Compound  Space group  Case  Theory  Energy of formation [eV/atom]
TiRh₂Si  I4/mmm, no. 139  -  PET-OMat-S (machine-learned potential)  -0.88
ordered Cr₄In₀.₅Ga₀.₅  P4/n, no. 85  2/2 superlattice  GGA-PBEsol  0.13